DFT results

compound  symmetry  case  functional  result  experimental value
Cs₂Te₅  No. 63  -  r2SCAN+rVV10, averaged at 300 K  ⟨mh*⟩ 0.47 m0  -
BaCaPt  Pnma  compare: mixture  RPBE against the same mixture  ΔE_RPBE vs. competing-phase mixture 38 meV atom⁻¹  -
YZr3N4  Pm-3m  -  r2SCAN  mean atomic volume 12.6 Å³/atom  -
Cs₂CeS₃  No. 36  -  r2SCAN+rVV10  density 3.77 g/cm³; energy above the lowest-energy combination of other phases 63 meV atom⁻¹; E_coh per atom 4.27 eV per atom  -
Sn₂SeS  No. 26  -  HSE06  magnetic moment 0.00 μ_B/atom  -
CdZnGe₂O₆  No. 148  -  HSE06  calculated bandgap energy 3.85 eV  -
K₂CoPt₃Te₆  No. 164  -  r2SCAN+rVV10  magnetic moment 0.00 μ_B/atom  -
GeS2  Cmc21  gap: HSE06, wavelength: 589, thickness: 500  r2SCAN  calculated Kane energy at the minimum direct band gap 0.00 eV  -
ScZr  No. 59  -  r2SCAN  density 4.72 g/cm³; energy above the lowest-energy combination of other phases 15 meV atom⁻¹; E_coh per atom 4.85 eV per atom; N(EF) 1.35 per eV per atom  -
Na₂PbO₃  No. 12  -  r2SCAN  calculated bandgap energy 1.79 eV  -
Ba2MgH6  P-3m1  -  HSE06  calculated min. direct gap 3.97 eV  -
TlAsS₂  No. 148  -  HSE06 with spin-orbit coupling  calculated bandgap energy 1.99 eV  TlAsS2 (lorandite, P21/c): band gap = 1.8 eV
Sr₂SnSe₃S  No. 40  -  r2SCAN+rVV10  density 4.57 g/cm³; energy above the lowest-energy combination of other phases -2 meV atom⁻¹; E_coh per atom 4.23 eV per atom  -
Li2PdH4  P42/mnm  temperature: 600, bands: hse06, doping: 21  Boltzmann transport with scattering in proportion to the density of states (r2SCAN's bands fitted to HSE06's, with spin-orbit coupling)  thermoelectric power for 10²¹ electrons/cm³ at 600 K assuming a relaxation time inversely proportional to the density of states -119 μV/K; thermoelectric power for 10²¹ holes/cm³ at 600 K assuming a relaxation time inversely proportional to the density of states 91 μV/K  -
ZnCN2  I-4m2  -  r2SCAN  εs 6.7  -
KZnBN2  P4/mmm  -  HSE06  calculated min. direct gap 3.06 eV; density 2.17 g/cm³  -
MgZnGeTe₃  No. 160  -  r2SCAN+rVV10  formation energy per atom -0.48 eV per atom  -
BaCo₂In₆Ga₃  No. 191  -  r2SCAN  r2SCAN resistivity of a square wire of width 8 nm at room temperature 41.2 μΩ-cm  -
CaHgSn₂O₆  No. 31  -  r2SCAN  magnetic moment 0.00 μ_B/atom  -
cubic KBH4  F-43m  -  r2SCAN  formation energy per atom -0.45 eV per atom  formation enthalpy = -227 kJ/mol (cubic, 298 K)
Cs2PbF4  I4/mmm  -  DD-r2SCANH with spin-orbit coupling  DD-r2SCANH minimum direct gap minus fundamental gap 0.00 eV  -
Mg₃Cu₂Sn₃  No. 44  compare: mixture  LDA against the same mixture  LDA energy relative to the mixture of competing phases 61 meV atom⁻¹  -
YbMgBi₂  No. 129  -  r2SCAN  formation energy per atom -0.60 eV per atom  -
La2MgZrO6  C2/m  -  r2SCAN  formation energy per atom -3.59 eV per atom  -